compound & space group & case & method & magnetic moment [μB per atom] \\
\hline
CrRh₄RuAl₂ & #123 & - & r2SCAN & 0.35 \\
RuCo₂GeSi₂ & #38 & +2% uniaxial strain along [001] & HSE06 & 0.33 \\